Calculated properties

With r²SCAN+rVV10, we obtain for Ti-doped tetragonal Hf0.5Zr0.5O2 (P42/nmc) with 6.25% of the cation sites substituted (fully relaxed, single Hf15Zr15Ti2O64 SQS) an effective coordination number of titanium of 4.3, an average bond length of Ti of 1.893 angstrom, an effective coordination number of hafnium of 6.4, an average bond length of Hf of 2.126 angstrom, an effective coordination number of zirconium of 6.6 and an average bond length of Zr of 2.148 angstrom.
Calculations on the gas-phase dissociative electron attachment e⁻ + TiOI → TiI⁻ + O with B2GP-PLYP-D3(BJ)//ωB97X-D3(BJ) (remark: not checked against measurements) yield a reaction threshold energy from thermochemistry at 0 K of 5.98 eV.